crystal & case & theory & remark & result \\
\hline
α-cristobalite SiO2(101) with 4.9 single silanols per nm² & reaction O-Hf(NEtMe)3* + H2O + H2O → O-Hf(NEtMe)2(OH)* + HNEtMe + H2O (co-reactant's ligand exchange; following O-H* + Hf(NEtMe)4 → O-Hf(NEtMe)3* + HNEtMe; the grafted Hf is bonded to one O and one OH of the surface), 1.63 nm² cell & r2SCAN+rVV10 & - & R(H-O) in the transition-state geometry, new bond 1.42 angstrom; R(H-N) in the transition-state geometry, new bond 1.33 angstrom; R(Hf-O) in the transition-state geometry, new bond 2.28 angstrom; TS bond length of the shorter of the two O–H bonds that are cleaved 1.06 angstrom; TS bond length of the longer of the two O–H bonds that are cleaved 1.19 angstrom; TS bond length of the Hf–N bond that is cleaved 2.21 angstrom \\
β-Si₃N₄(0001) with mixed NH₂ (6.0 per nm²) and NH (6.0 per nm²) termination & reaction N-H* + SiPh(OMe)3 → N-SiPh(OMe)2* + MeOH (first ligand exchange), 1.50 nm² slab cell & r2SCAN+rVV10 & - & R(H-O) in the transition-state geometry, new bond 1.31 angstrom; R(Si-N) in the transition-state geometry, new bond 1.81 angstrom; TS bond length of the N–H bond that is cleaved 1.19 angstrom; TS bond length of the Si–O bond that is cleaved 2.22 angstrom; lower limit of the transition-state imaginary frequency 777 cm-1 \\
amorphous HfO2 with 6.7 OH per nm² & reaction C3H9OSi* + H* → C3H10OSi at a full inhibitor layer of (diethylamino)trimethylsilane (bound by SiMe3(NEt2) + H* → SiC3H9* + C4H11N; 2.5 per nm²), 1.19 nm² cell & r2SCAN+rVV10 & one patch of a glass that a learned potential made & H–O separation at the saddle point for the bond that forms 1.18 angstrom; dTS(O–H) of the bond cleaved in the reaction 1.26 angstrom; dTS(O–Hf) of the bond cleaved in the reaction 2.36 angstrom; lower limit of the transition-state imaginary frequency 721 cm-1; zero-point energy (ZPE) correction to the activation barrier -0.11 eV \\
OH-terminated amorphous Al₂O₃ (7.2 OH nm⁻²) & reaction C4H12NOSi* + H2O → C4H13NOSi + OH* at a full inhibitor layer of bis(dimethylamino)dimethylsilane (bound by SiMe2(NMe2)2 + H* → SiC4H12N* + C2H7N; 1.8 per nm²), lateral cell area: 1.11 nm² & r2SCAN+rVV10 & one patch of a glass that a learned potential made; the slab has a lower form & H–O separation at the saddle point for the bond that forms 1.11 angstrom; O–Al separation at the saddle point for the bond that forms 1.94 angstrom; dTS(O–H) of the bond cleaved in the reaction 1.35 angstrom; dTS(O–Al) of the bond cleaved in the reaction 2.03 angstrom; lower limit of the transition-state imaginary frequency 340 cm-1; zero-point energy correction to the transition-state energy relative to the separated reactants 0.04 eV \\
Cu₂O(100) slab with 5.6 bridge-bonded OH per nm² (native Cu oxide model) & reaction C4H12NOSi* + H2O → C4H13NOSi + OH* at a full inhibitor layer of bis(dimethylamino)dimethylsilane (bound by SiMe2(NMe2)2 + H* → SiC4H12N* + C2H7N; 1.4 per nm²), lateral cell area: 1.43 nm² & r2SCAN+rVV10 & the saddle may be that of another motion & H–O separation at the saddle point for the bond that forms 0.97 angstrom; O–Cu separation at the saddle point for the bond that forms 1.89 angstrom; dTS(O–H) of the bond cleaved in the reaction 3.24 angstrom; shorter of the two scissile oxygen–copper bond distances at the transition state 2.07 angstrom; oxygen–copper distance in the transition state for the longer of the two such bonds broken in the reaction 3.33 angstrom; lower limit of the transition-state imaginary frequency 218 cm-1 \\
a-Ta₂O₅ (4.7 OH/nm²) after the reaction O-H* + Ru(tmm)(CO)₃ → O-Ru(CO)₃(tmm·H)* & reaction Ru(CO)3(tmm·H)* + H2 → RuH(CO)3(tmm·H)* + H* (with that H on an atom that held the fragment, and then RuC7H8O3 leaves to the gas), lateral cell area: 1.27 nm² & r2SCAN+rVV10 & one patch of a glass that a learned potential made; the slab has a lower form & H–O separation at the saddle point for the bond that forms 2.53 angstrom; Ru–H separation at the saddle point for the bond that forms 2.49 angstrom; H-H separation in the transition state, bond broken in the reaction 0.75 angstrom; lower limit of the transition-state imaginary frequency 202 cm-1; zero-point energy correction to the transition-state energy relative to the separated reactants 0.09 eV \\
silicon (100)-(2×1) surface, dimer dangling bonds each saturated by one H & reaction Si-H* + SiMe3(OEt) → Si-SiMe3* + EtOH (ligand exchange on a hydrogen-ended surface), 1.18 nm² slab cell & r2SCAN+rVV10 & - & R(H-O) in the transition-state geometry, new bond 0.99 angstrom; transition-state interatomic distance of the Si–Si bond made in the reaction 2.83 angstrom; TS bond length of the Si–H bond that is cleaved 2.29 angstrom; TS bond length of the Si–O bond that is cleaved 1.93 angstrom; lower limit of the transition-state imaginary frequency 110 cm-1 \\
disordered RuO₂ adlayer on Ru(0001) with surface OH coverage of 3.8 per nm² (model of native RuOx on Ru) & reaction H2 → H* + H*, lateral cell area: 1.57 nm² & r2SCAN+rVV10 & one patch of a glass that a learned potential made & H–O separation at the saddle point for the bond that forms 1.46 angstrom; H-H separation in the transition state, bond broken in the reaction 0.89 angstrom; lower limit of the transition-state imaginary frequency 667 cm-1 \\
Ge(100)-(2×1), OH + H on every dimer, non-alternating (all OH on the same side of the dimer row) & reaction O-H* + Ti(OiPr)4 → O-Ti(OiPr)3* + iPrOH (first ligand exchange), 1.28 nm² slab cell & r2SCAN+rVV10 & crowded by its periodic images & R(H-O) in the transition-state geometry, new bond 1.19 angstrom; R(Ti-O) in the transition-state geometry, new bond 2.11 angstrom; TS bond length of the O–H bond that is cleaved 1.22 angstrom; TS bond length of the Ti–O bond that is cleaved 2.02 angstrom; lower limit of the transition-state imaginary frequency 931 cm-1 \\